Computed values

stepped 4H-SiC(000-1) surface with bilayer steps, H-terminated except at the reaction site, reaction C3H8(g) → CH(CH3)2* + H* (dissociative adsorption; CH(CH3)2 goes to the Si atom and H to the C atom) at an atom of a step's edge and a top atom bonded to it (bare Si and bare C), 2.62 nm² cell by HSE06-D3(BJ)//r2SCAN+rVV10 (remark: not checked against measurements) → binding energy before reaction (negative if bound) -0.46 eV, E(product) − E(separated reactants) -2.38 eV
addition reaction VOCl3 + H2 → VH(OH)Cl3 in the gas phase by ωB97M-V//ωB97X-D3(BJ) (remark: not checked against measurements) → Δ_rH(298 K) 96.5 kJ mol⁻¹, Gibbs free energy change for the reaction at 100 °C and 1 bar 134.8 kJ mol⁻¹, Gibbs free energy change for the reaction at 200 °C and 1 bar 145.3 kJ mol⁻¹, Gibbs free energy change for the reaction at 300 °C and 1 bar 155.9 kJ mol⁻¹, Gibbs free energy change for the reaction at 400 °C and 1 bar 166.4 kJ mol⁻¹